Computed values

formula & space group & system & method & remark & result \\
\hline
β-Ga2O3 & - & nitrogen interstitial defect, charge 0, spin 1/2, about C1 symmetry, nucleus: Ga with 3 O at 1.82 to 1.84 Å and 1 N at 1.89 Å, 1.89 Å from the atom with the most spin & r²SCAN on HSE06 geometries & - & ⁶⁹Ga nuclear quadrupole coupling eQV_zz/h -21.1 MHz; N↑ − N↓ in the atom's Voronoi cell 0.005 electrons \\
indium gallium zinc oxide InGaZnO4 & P2/m & complex formed by substitutional tin on the indium site and a vacant zinc site, Ga and Zn ordered in rows, charge 0, spin 1/2, on the In site with 6 O at a mean 2.19 Å, about C1 symmetry, nucleus: Ga with 5 O at 1.86 to 2.17 Å, 1.89 Å from the atom with the most spin & DD-PBE0 on HSE06 geometries & this charge is never the stable one & ⁶⁹Ga nuclear quadrupole coupling eQV_zz/h -14.5 MHz; N↑ − N↓ in the atom's Voronoi cell -0.009 electrons \\
gallium nitride GaN & - & substitutional platinum on the gallium site, charge 0, spin 3/2, about C3v symmetry, nucleus: Ga with 4 N at 1.94 to 1.95 Å, 6.38 Å from the atom with the most spin, mean of 6 alike & HSE06 & - & ⁶⁹Ga nuclear quadrupole coupling eQV_zz/h 2.76 MHz; ηQ 0.24; N↑ − N↓ in the atom's Voronoi cell 0.001 electrons; net p-electron spin within the atom's projector augmented-wave sphere 0.001 electrons \\